DFT results

| formula | symmetry | method | mixing enthalpy with respect to Fdd2 Ag2O3 and Fdd2 Au2O3 [meV/atom] |
|---|---|---|---|
| Au3AgO6 | #1 | HSE06 | -8.256 |